| Crystal | Symmetry | System | Functional | Remark | Result |
|---|---|---|---|---|---|
| TiPBr | - | neutral P-on-Ti antisite in a sheet, simulation box of 36 atoms | r²SCAN | - | height between the outermost atoms 3.036 Å; mean outward shift of the defect site's first shell of neighbours 0.027 Å; largest shift of a host atom 0.130 Å |
| MgZnO2 | P3m1, No. 156 | neutral Zn-on-Mg antisite, relative to the pure elements, supercell of 36 atoms | DFT-LDA | doubtful: it includes the strain energy of another functional's geometry | defect formation energy 2.41 eV |